| crystal | symmetry | system | functional | remark | magnetization M [Bohr magnetons per atom] |
|---|---|---|---|---|---|
| VAu2 | Cmcm | +3.6% biaxial strain in the (010) plane | PBEsol | - | 0.00 |
| Pu2O2Se | P-3m1 | - | TASK | - | 2.00 |
| tetragonal Fe$_{2}$TeS$_{6}$ | P4$_{2}$/mnm | - | optB88-vdW | - | 0.49 |
| rhombohedral Al$_{2}$Fe$_{3}$Ge | R$\bar{3}$m | - | r2SCAN | not the ground state | 0.92 |
| Cr5Ir | P4/mmm | - | PBEsol+SOC | doubtful | 0.40 |
| RbCuInF6 | P312 | - | HSE06 | - | 0.11 |
| rhombohedral SrReF$_{6}$ | R$\bar{3}$m | - | PBEsol | - | 0.38 |
| MgMnAu2 | Fm-3m | - | TM | - | 1.03 |
| tetragonal CaCo$_{2}$Ge$_{2}$ | I4/mmm | on the lattice of CaCo2Sn2 | r2SCAN | - | 0.25 |
| tetragonal FeCo$_{3}$ | P4/mmm | on the lattice of FeRu3 | HSE06 | - | 1.34 |
| tetragonal La$_{2}$Rh$_{4}$FeAs$_{3}$ | P$\bar{4}$m2 | - | r²SCAN+SOC | - | 0.29 |
| monoclinic Co$_{2}$PdCu$_{2}$ | C2/m | spins 120° spiral | PBEsol | - | 0.00 |
| tetragonal spinel ZnV$_{2}$O$_{4}$ | - | +2% biaxial strain in the (100) plane | HSE06 | - | 0.00 |
| Ru4Co2PdNi | Amm2 | - | HSE06 | - | 1.26 |
| tetragonal KCrF$_{2}$Cl$_{2}$ | P4/mmm | on the lattice of KTiF2Cl2 | HSE06 | - | 0.50 |
| hexagonal Ti$_{3}$Pd$_{2}$PtIn$_{3}$ | P$\bar{6}$2m | - | TASK | - | 0.27 |